DFT results

InGa2SbAs2 (space group P3m1), (11-20) surface, 10.7 Å film | DFT-r2SCAN (remark: doubtful: it includes the strain energy of another functional's geometry) | surface formation energy 0.55 J/m²
ilmenite NiO3Ti (space group #148), (0001) face, film thickness 13.6 Å | DFT-PBEsol | surface formation energy 1.50 J/m²
Na5Cl4Br (space group R-3m), neutral Cl vacancy (site 1 of 2), 30-atom cell, from the pure elements | DFT-r2SCAN (remark: doubtful: it includes the strain energy of another functional's geometry) | E_f 4.96 eV
Ag3CuSn2 (space group #71), (010) face, film thickness 6.3 Å | DFT-PBEsol | average nearest-neighbour interatomic distance 2.725 Å | geometric slab thickness excluding atomic radii 4.416 Å | shortest interatomic distance 2.651 Å
B20 RuSi, point defect Sb_Si, site fraction 1/16 | DFT-PBE | unit-cell parameter a 4.772 Å | ⟨d⟩ from the doped site to its 13 NNs 2.822 Å | relative variation of the volume per atom 2.409 %
ScInN2 (space group R-3m) | DFT-r2SCAN | volume per atom 12.0 Å³/atom
Mo4Nb2Ti (space group #8), point defect Nb_Ti (q = 0), 28-atom simulation cell, with respect to the elemental phases | DFT-PBEsol | E_f -0.07 eV
ilmenite-type O3SnZn (space group #148), (0001) face, film thickness 14.0 Å | PBEsol+D3(BJ) | electron affinity 4.87 eV